Computed values

## SiMe3(NEt2) adsorbed on α-cristobalite SiO2(101) with 4.9 single silanols per nm², molecularly adsorbed at 0.61 per nm²
r²SCAN+rVV10 results
deformation energy of the surface: 0.23 eV
deformation energy of the adsorbate: 0.10 eV
interaction energy between the deformed adsorbate and the deformed surface: -1.35 eV
E_ads,nl (nonlocal dispersion part of the adsorption energy): -0.46 eV

## ZnGaInO₄ (space group P2/m, No. 10), zinc–zinc complex (Zn(Ga)–Zn(Ga)), Ga and Zn ordered in rows, charge +1, spin 3/2, about Cs symmetry, nucleus: O with 2 Ga at 1.91 to 2.15 Å and 2 Zn at 1.98 to 2.01 Å, 4.32 Å from the atom with the most spin, mean of 2 alike
HSE06 results
isotropic ¹⁷O HFCC: -4.13 MHz
anisotropic ¹⁷O hyperfine coupling constant b (A∥ = a + 2b): -4.43 MHz
Voronoi atomic spin population ρ: 0.075 electrons
site-projected net spin of s character (PAW sphere): 0.002 electrons
l = 1 component of the spin population in the atom's PAW sphere: 0.069 electrons

## H atom adsorbed on Ru(0001) at a CO precoverage of 3.9 nm⁻², 1.02 nm² surface supercell
rev-vdW-DF2 results
net Bader charge of the adsorbate: -0.25 e
adsorbate-induced work function change: 0.00 eV
top harmonic vibrational frequency of the adsorbed species: 1117 cm^-1